formula & space group & theory & share of polar phonons in the pure crystal's scattering of holes at 900 K [%] & ratio of the best axis's peak power factor with holes at 900 K by AMSET to the worst axis's at that doping & peak power factor with holes at 900 K by AMSET along the best axis [μW/(cm K²)] & conductivity with 10¹⁹ holes per cm³ at 900 K by AMSET [S/cm] & mobility with 10¹⁹ holes per cm³ at 900 K by AMSET [cm²/(V s)] \\
\hline
tetragonal ordered ZnTe$_{0.5}$Se$_{0.5}$ & I$\bar{4}$2d, no. 122 & AMSET without the carriers' screening of phonons (r²SCAN's bands fitted to HSE06's, with spin-orbit coupling) & 93 & 1.1 & 16.4 & 18 & 11 \\
monoclinic TiGe$_2$O$_6$ & C2/c, no. 15 & AMSET without the carriers' screening of phonons (r²SCAN's bands fitted to HSE06's, with spin-orbit coupling) & 99 & 1.9 & 2.3 & 0.00 & 0.0 \\
tetragonal AgCd$_2$GaTe$_4$ & I$\bar{4}$2m, no. 121 & AMSET without the carriers' screening of phonons (r²SCAN's bands fitted to HSE06's, with spin-orbit coupling) & 90 & 1.0 & 16.0 & 30 & 19 \\
Cs2SnBr6 & Fm-3m & AMSET without the carriers' screening of phonons (r²SCAN's bands fitted to HSE06's, with spin-orbit coupling) & 97 & 1.0 & 1.0 & 0.00 & 0.0 \\